Simulation summary

CaCdHf2O6 (R-3); DFT (r2SCAN); mean atomic volume: 13 A^3/atom
tetragonal AlMg2NaS4 (I-42m); DFT (r2SCAN); mean atomic volume: 23 A^3/atom
chalcopyrite CuBS2; DFT (r2SCAN); mean atomic volume: 14 A^3/atom
tetragonal Fe3Mn2Si (P4mm); DFT (r2SCAN); mean atomic volume: 12 A^3/atom